ωB97M-V/SMD//B3LYP-D4 with no outer waters predicts that the aqueous [GeF3]⁻ ion (trigonal pyramidal, S = 0) has a HOMO energy of -9.183 eV, a LUMO energy (may be a diffuse state) of 1.457 eV, a continuum solvation energy of -241.1 kJ/mol and a dipole moment (about the center of mass) of 4.05 D.
HSE06+rVV10 on r2SCAN+rVV10 geometries gives one Rh atom on free-standing monolayer 1H-MoS2 with two S vacancies, one in each face and as close as they can be, at 2% biaxial tension (remark: not checked against measurements; leaving the opening costs more) a barrier to pass through the sheet from where it lands of 1.31 eV.
DFT-HSE06 gives Rh on Al's site in zinc-blende AlAs [F-43m] a distance from the Rh atom to its nearest neighbour, As (charge 0) of 2.38 Å, a displacement of the Rh atom from the lattice site (charge 0) of 0.26 Å, a distance from the Rh atom to its nearest neighbour, As (charge -1) of 2.44 Å, a displacement of the Rh atom from the lattice site (charge -1) of 0.03 Å, a distance from the Rh atom to its nearest neighbour, As (charge -2) of 2.41 Å and a displacement of the Rh atom from the lattice site (charge -2) of 0.24 Å.
a collision-limit estimate on ωB97M-V//PBE0-D3(BJ) predicts that the gas-phase reaction BMe2(SiH3) → BMe(SiH3) + Me (remark: not checked against measurements) has a log10 of an upper bound on the high-pressure rate constant in s⁻¹ (200 °C) of -28.6, a log10 of an upper bound on the high-pressure rate constant in s⁻¹ (300 °C) of -20.5 and a log10 of an upper bound on the high-pressure rate constant in s⁻¹ (400 °C) of -14.8.
r2SCAN-D4//ωB97X-D3(BJ) predicts that dissociative electron ionisation of an isolated TaFCl4 molecule into TaCl4⁺, atomic fluorine and 2 outgoing electrons (remark: not checked against measurements) has a thermochemical threshold energy at 0 K of 12.53 eV.
RPBE//rev-vdW-DF2 predicts that the reaction AlHCl2* → AlCl2* + H* on W(110) (remark: the top lies below the separated reactants or products) has an activation barrier from the adsorbed reactant of 0.09 eV and an energy of the transition state relative to the gas-phase reactant of -2.05 eV.
HSE06-D3(BJ)//r2SCAN+rVV10 gives the reaction O-SiH2(NHtBu)* + H → O-SiH(NHtBu)* + H2 (hydrogen abstraction by a radical; following O-H* + SiH2(NHtBu)2 → O-SiH2(NHtBu)* + tBuNH2; the grafted Si is bonded to one O of the surface) on α-cristobalite SiO2(101) with 4.9 single silanols per nm² (1.63 nm² cell) (remark: not checked against measurements; no saddle was found) an overall barrier (largest rise from any state to a later one, desorption included) of 0.08 eV.
LAK ΔSCF on r2SCAN geometries predicts that a Ga atom (neighbours O at 1.78, 1.84 and 1.85 Å; H at 1.61 Å; nearest metal Ga at 2.80 Å; 1.61 Å from the defect) at an O vacancy holding two H (charge 0; as two H on metals; the missing O was bonded to 3 Ga; nearest metals Ga at 1.6 Å, Ga at 2.0 Å, Ga at 2.1 Å, Ga at 3.5 Å and Ga at 3.5 Å) in amorphous Ga-Zn-O with Ga:Zn = 5:1 (remark: not checked against measurements; a learned potential made the glass) has a core-level Ga 2p binding-energy shift (relative to its element's mean in the defect-free film) of 0.11 eV.
DFT-HSE06 predicts that Pt-site Re in free-standing 1T-PtSe2 single layer (remark: a hybrid suits the metal reservoir poorly; not checked against measurements) has a formation energy when neutral (from hcp Re and fcc Pt) of 1.34 eV.
transition-state theory on r2SCAN+rVV10 (no better than guessing on published processes) gives the initial uptake of SiHCl3 with no inhibitor on (2×1)-reconstructed Si(100) with each dimer atom capped by a single Cl compared with amorphous SiO2 bearing 4.1 OH/nm² (gas-phase precursor at a pressure of 10 Pa) (remark: this method missed its lab check on sticking probabilities; first steps on ideal surfaces, not a film's selectivity; one patch of a glass that a learned potential made; the limits are for a further step that takes 1 s or no time; the slab has a lower form; this approach missed its lab check on selectivity; uptake on Cl-terminated Si may be too high) a lower limit of log10 of the uptake rate on Cl-terminated Si over that on SiO2 (400 °C) of -24.3, a lower limit of log10 of the uptake rate on Cl-terminated Si over that on SiO2 (500 °C) of -22.7, a lower limit of log10 of the uptake rate on Cl-terminated Si over that on SiO2 (600 °C) of -21.5, a upper limit of log10 of the uptake rate on Cl-terminated Si over that on SiO2 (400 °C) of -10.3, a upper limit of log10 of the uptake rate on Cl-terminated Si over that on SiO2 (500 °C) of -8.8 and a upper limit of log10 of the uptake rate on Cl-terminated Si over that on SiO2 (600 °C) of -7.6.
r2SCAN with HSE06 band edges predicts that K_i in hexagonal gallium nitride (Δμi = 0 for all elements, relative to the elemental phases) (remark: a lower state may be missing; not checked against measurements) has a formation energy with Fermi level in mid gap of 7.36 eV and a most stable charge with Fermi level in mid gap of 1 e.
DFT-r2SCAN predicts that a Zn atom (bonded to 5 O; to 4 O without the defect; 3.95 Å from the defect) at an O vacancy holding one H (charge -1; as H on metal; the missing O was bonded to 1 In, 1 Ga and 1 Zn; nearest metals Ga at 2.1 Å, Zn at 2.3 Å, Zn at 3.1 Å, In at 3.4 Å and Zn at 3.5 Å) in amorphous In-Ga-Zn oxide (In:Ga:Zn = 1:3:6) (remark: such values missed their lab check; a learned potential made the glass; it may ionize in a larger cell; metals trap two of the electrons, and in HSE06 such forms are almost never as stable as charge +1) has a quadrupole coupling C_Q of ⁶⁷Zn of -19.8 MHz and a field-gradient asymmetry η of 0.13.
DFT-r2SCAN predicts that an O atom (bonded to 4 Zn; 2.76 Å from the defect) at an O vacancy (charge 0; the missing O was bonded to 4 Zn; nearest metals Zn at 1.4 Å, Zn at 1.9 Å, Zn at 1.9 Å, Ga at 3.3 Å and Zn at 3.5 Å) in amorphous Ga-Zn oxide (Ga:Zn = 1:5) (remark: not checked against measurements; a learned potential made the glass; with the core hole its sign may differ) has an initial-state O 1s binding-energy shift (relative to its element's mean in the defect-free film) of 0.39 eV and an initial-state O 1s binding-energy shift (relative to the same atom without the defect) of 0.31 eV.
PBEsol ΔSCF on r2SCAN+rVV10 geometries predicts that a C atom (bonded to 2 O and C, and to Mo of the surface) of intact adsorbed acetic acid on bare Mo(110) (coverage 0.89 per nm²) has a core-level C 1s binding energy (from the Fermi level, calibrated to one measured line) of 286.71 eV.
DFT-r2SCAN gives an O atom (bonded to 3 In; to 4 In without the defect; 1.71 Å from the defect) at an O vacancy (charge +2; the missing O was bonded to 3 In; nearest metals In at 2.1 Å, In at 2.1 Å, In at 2.3 Å, In at 3.5 Å and In at 3.6 Å) in amorphous In2O3 (remark: such values missed their lab check; a learned potential made the glass; includes a lasting rearrangement of the glass) a quadrupole coupling C_Q of ¹⁷O of 4.67 MHz and a field-gradient asymmetry η of 0.82.
harmonic transition-state theory on optB88-vdW//rev-vdW-DF2 gives the reaction Rh(cod)(Cp)* → Rh(cyclo[CCHCHCHCH])(cod)* + H* on Rh(111) precovered with 5.7 NH per nm² (1.57 nm² cell, cod: 1,5-cyclooctadiene) (remark: the same calculation in rev-vdW-DF2 missed its lab check on clean surfaces' barriers; any barrier to entering the layer is left out; may be too fast, as any rise to the separated fragments isn't counted) a log10 of the reaction probability per collision from the gas (300 °C, if the layer doesn't block it) of -1.7.